Simulation summary

Calculations on cubic Ni4SiGeO8 (space group F-43m) with PBE+U (remark: doubtful: it includes the strain energy of another functional's geometry) yield an excess enthalpy over a mechanical mixture of Fd-3m Ni2GeO4 and Fd-3m Ni2SiO4 of 4.012 meV per atom.